We ran HSE12s on the (11-20) surface of SrAuAs (P-6m2) (8.8 Å film) and found that its computed E_gap is 0.33 eV.
When LaRhIn2 (Cmcm) is calculated with HISS, the computed E_gap is 0.00 eV.